Al6P5N (No. 157), neutral nitrogen interstitial (N_i), 36 atoms/cell | rSCAN | cell spin magnetic moment 1 μ_B | largest local magnetic moment (spin contribution) 0.290 μ_B